Simulation summary

| crystal | system | theory | remark | activation energy Ea measured from the adsorbed state [eV] | transition-state energy relative to the separated reactants [eV] | reverse barrier from the adsorbed products [eV] | largest energy rise from any state to any later state along the reaction coordinate, including product desorption [eV] |
|---|---|---|---|---|---|---|---|
| (101) surface of α-cristobalite SiO2 with 4.9 Q³ silanols per nm² | reaction In-O-H* + Zr(NMe2)4 → In-O-Zr(NMe2)3* + HNMe2 (next cycle's ligand exchange; following O-H* + InMe3 → O-InMe2* + CH4 and then O-InMe2* + H2O → O-InMe(OH)* + CH4 and then O-InMe(OH)* + H2O → O-In(OH)2* + CH4; the grafted In is bonded to one O and one OH of the surface), 1.63 nm² cell | RPBE//r2SCAN+rVV10 | r2SCAN+rVV10 missed its lab check on barriers; a barrierless path may exist; a lower path may exist; the starting surface has a lower form | 0.17 | -0.15 | 1.07 | 0.28 |